Crystal; Symmetry; Case; Method; E(ε) − E(0) [meV/atom]; Uniaxial tensile stress (negative in compression) [GPa]
ordered In₀.₄Ga₀.₄Al₀.₂As; Cm; +1.5% strain along [001], no Poisson relaxation; MACE-MPA-0 (machine-learned potential); 1.378; 1.147